compound & symmetry & system & functional & remark & result \\
\hline
Ag & Fm-3m & Ag vacancy at the 1/2⟨110⟩ edge dislocation, Burgers vector 1/2⟨110⟩, line along ⟨112⟩, glide plane (111), one defect per 9.9 Å of line & PBEsol & the same calculation in r2SCAN missed its lab check & binding energy to the dislocation (positive = attractive) 0.27 eV \\
surface reaction NH3(ads) + O(ads) → NH2(ads) + OH(ads) on Ir(211) & - & - & r2SCAN+rVV10//rev-vdW-DF2 & the same calculation in rev-vdW-DF2 missed its lab check; the barrier may be too low, as DFT didn't follow the whole path & activation energy Ea (reference: reactants adsorbed separately) 0.89 eV \\
isolated slab with 6 metal-atom layers built from bulk P42/nmc ZrO2 in the (001) orientation & - & indexed on a 3.6 × 3.6 × 5.2 Å cell, at -3% biaxial strain, bare & PBEsol on r2SCAN+rVV10 geometries & not checked against measurements & surface energy γ (mean of both faces, relative to the equally strained crystal) 1.28 J/m2; E − E_bulk(monoclinic P21/c, unstrained) 495.0 meV per cation; relative energy of the identically strained bulk counterpart (unstrained monoclinic P21/c bulk taken as zero) 170.9 meV per cation; abs. face-to-face vacuum-level offset 0.00 eV \\
[CeCl(H2O)7]³⁺(aq) & - & square antiprismatic, singlet & ωB97M-V/SMD//B3LYP-D4 with 12 explicit outer waters & - & total IAO charge on the outer water molecules 0.94 e \\
gas-phase reaction SiMe3(nPr) → SiHMe3 + propene & - & - & r2SCAN-D4//PBE0-D3(BJ) & not checked against measurements & single-step enthalpy barrier at 298 K 340.0 kJ/mol \\
C & Fd-3m, no. 227 & in biaxial tension in (100), equal strains in the plane, free along its normal & r²SCAN & - & biaxial modulus in the linear elastic regime 1211 GPa \\
gas-phase reaction [Li(OtBu)]2 → 2 Li(OtBu) & - & - & a collision-limit estimate on CCSD(T)//PBE0-D3(BJ) & not checked against measurements & log10 of the upper limit to the high-pressure-limit rate constant (s⁻¹) at 200 °C -9.3; log10 of the upper limit to the high-pressure-limit rate constant (s⁻¹) at 300 °C -4.6; log10 of the upper limit to the high-pressure-limit rate constant (s⁻¹) at 400 °C -1.3 \\
gaseous GeH2(vinyl) & - & name: dihydrido(vinyl)germanium & ωB97M-V//ωB97X-D3(BJ) & - & Ge 4p character of the added electron's orbital in the geometry-optimised anion 63 %; Ge 4s character of the added electron's orbital in the geometry-optimised anion 17 %; C 2p character of the added electron's orbital in the geometry-optimised anion 9 %; H 1s character of the added electron's orbital in the geometry-optimised anion 8 %; root-mean-square (RMS) radius of the orbital occupied by the extra electron in the geometry-optimized anion 1.9 Å \\